DFT results

[r²SCAN] BiI4KO12 in P2_12_12: electronic permittivity = 4.42
[r²SCAN] thallium tetrachloroaurate (TlAuCl4) in C2/c: electronic permittivity = 4.15